Calculated properties

An ordered monolayer of the alcohol C12H26O (R-OH → RO* + H*, R = dodecyl, H* on a surface anion) on bare monoclinic ZrO2(001) was studied in BEEF-vdW on rev-vdW-DF2 geometries (remark: this kind of calculation missed its lab check; at one density or more, includes a rearrangement of the surface), where its molecular surface concentration (2.48 or 3.73, whichever has the lower energy per molecule) equals 2.48 molecules/nm².
An ordered monolayer of the sulfonic acid C10H5F17O3S (R-SO3H → RSO3* + ½ H2, R = 1H,1H,2H,2H-perfluorodecyl) on unmodified tantalum (110) was studied in BEEF-vdW on rev-vdW-DF2 geometries (remark: this kind of calculation missed its lab check), where its molecular areal density of lowest energy per molecule (candidates 2.61, 3.26 and 3.72) equals 3.26 molecules/nm².
An ordered monolayer of the sulfonic acid C12H26O3S (R-SO3H → RSO3* + ½ H2, R = dodecyl) on bare Au(111) was studied in optB88-vdW on rev-vdW-DF2 geometries (remark: this kind of calculation missed its lab check; without the herringbone reconstruction), where its molecular areal density of lowest energy per molecule (candidates 3.43, 3.92 and 4.58) equals 4.58 molecules/nm².
An ordered monolayer of the amine C12H27N (R-NH2 → RNH2*, R = dodecyl) on bare TiC(100) was studied in rev-vdW-DF2 (remark: this kind of calculation missed its lab check), where its molecular areal density of lowest energy per molecule (candidates 3.57, 4.29 and 5.36) equals 3.57 molecules/nm².
An ordered monolayer of the thiol C12H10S (R-SH → RS* + ½ H2, R = biphenyl-4-yl) on unmodified aluminum (111) was studied in r2SCAN+rVV10 on rev-vdW-DF2 geometries (remark: this kind of calculation missed its lab check), where its molecular areal density of lowest energy per molecule (candidates 3.63, 4.15 and 4.84) equals 3.63 molecules/nm².
An ordered monolayer of the carboxylic acid C13H10O2 (R-COOH → RCOO* + H*, R = biphenyl-4-yl, H* on a surface anion) on clean AlN(10-10) surface was studied in rev-vdW-DF2 (remark: this kind of calculation missed its lab check), where its molecular areal density of lowest energy per molecule (candidates 2.59, 3.24 and 4.32) equals 3.24 molecules/nm².
Within r2SCAN+rVV10 on rev-vdW-DF2 geometries, an ordered monolayer of the phosphonic acid C6H7O3P (R-PO(OH)2 → RPO3* + H2, R = phenyl) on unmodified iridium (111) (remark: this kind of calculation missed its lab check) is found to have a molecular areal density of lowest energy per molecule (candidates 3.93, 4.49 and 5.24) of 5.24 molecules/nm².
Within BEEF-vdW on rev-vdW-DF2 geometries, an ordered monolayer of the thiol C4H10S (R-SH → RS* + ½ H2, R = butyl) on bare CoSi2(111), ending in a Si-Co-Si trilayer (remark: this kind of calculation missed its lab check) is found to have a molecular areal density of lowest energy per molecule (candidates 3.28, 4.1 and 5.47) of 3.28 molecules/nm².